compound; case; method; remark; bond dissociation energy at 0 K [eV]
dissociation of WClBr3 into WBr3 and Cl in the gas phase; -; PBE0-D3(BJ)//ωB97X-D3(BJ); not checked against measurements; 3.90
gas-phase dissociation CH2NMe2 → NMe2 + CH2; parent molecule: dimethylaminomethyl radical; PBE0-D3(BJ)//ωB97X-D3(BJ); not checked against measurements; 4.07
gas-phase dissociation CoCl2(tmeda) → CoCl(tmeda) + Cl; tmeda: tetramethylethylenediamine; r2SCAN-D4//ωB97X-D3(BJ); not checked against measurements; 4.23
the gas-phase dissociation Ti(OMe)3(SMe) → Ti(OMe)2(SMe) + OCH3; -; B2GP-PLYP-D3(BJ)//ωB97X-D3(BJ); not checked against measurements; 4.27